H-terminated Si(111) (one H per surface Si atom), reaction Si-H* + AlMe3 → Si-AlMe2* + CH4 (ligand exchange on a hydrogen-ended surface), 1.15 nm² cell; transition-state theory on rev-vdW-DF2//r²SCAN+rVV10 (remark: not checked against measurements); log10 of the rate constant of crossing the barrier in s⁻¹ (from the adsorbed state, 300 °C) 3.4; log10 of the rate constant of crossing the barrier in s⁻¹ (from the adsorbed state, 400 °C) 4.6
(100)-oriented Si0.5Ge0.5 with a 2×1 surface whose dimer atoms each carry one H, etch step (*Si)SiH3 + *Ge-H → *Si + *Ge + SiH4(g) (SiH4 leaving, with a neighbour's H; once the site has reacted with 2 H2), at the Si that starts bonded to H at 1.48, H at 1.48, H at 1.49 and Si at 2.35 Å, whose 2.35 Å bond breaks, 1.22 nm² cell; transition-state theory on HSE06-D3(BJ)//r²SCAN+rVV10 with a ωB97M-V cluster correction (remark: r2SCAN+rVV10 missed its lab check on barriers; one random arrangement of the alloy); log10 of the rate constant of crossing the barrier in s⁻¹ (25 °C) -14.7; log10 of the rate constant of crossing the barrier in s⁻¹ (250 °C) -2.1; log10 of the rate constant of crossing the barrier in s⁻¹ (600 °C) 4.6